Computed values

According to optB88-vdW//rev-vdW-DF2, Cu(dmap)2 adsorbed on Al-terminated θ-CuAl2(001) precovered with 2.7 C2H5 per nm² (1.83 nm² cell, dmap: 1-dimethylamino-2-propoxide) (remark: the same calculation in rev-vdW-DF2 missed its lab check on clean surfaces; the surface itself rearranges; an adsorbed state may be short-lived) has an adsorption energy (negative if bound) of -5.11 eV. At the rev-vdW-DF2 level, antiparallel bilayer SnS2 sliding from AbC AcB to AbC BaC stacking (in-plane lattice strained -2% along both axes, site letters run upward, cations lowercase and anions uppercase) (remark: not checked against measurements; this method probably binds layers somewhat too strongly) shows an interlayer binding energy of 17.17 meV/Å², a sliding barrier of 16.68 meV per unit cell and a sliding barrier per area of 1.484 meV/Å². According to r²SCAN+rVV10, the etch step Br2(g) → Br (held as an anion, near the surface but with no covalent bond to it) + Br (on the site's own Si and its neighbour Si), with the surface's Si-Si (the named bond) parted (the first reaction of Br2 near the Si-Si chain bond of (*Si)(*SiH)SiBr2; once the site has reacted with 1 HBr) on Si(110):H (1 H per top Si) (supercell cross-section 1.25 nm²) has a Br-Br distance at the transition state (a bond that the reaction breaks) of 2.48 Å. At the PBEsol on HSE06 geometries level, a substitutional Ga atom in diamond (C) (charge 0, spin 1/2, about C3v symmetry, nucleus: C with 4 C at 1.52 to 1.56 Å, 4.17 Å from the atom with the most spin, mean of 3 alike) shows an isotropic ¹³C hyperfine coupling a of 1.64 MHz, an axial ¹³C hyperfine coupling b (A∥ = a + 2b) of 2.43 MHz and a net spin on the atom (in its Voronoi cell) of 0.016 electrons.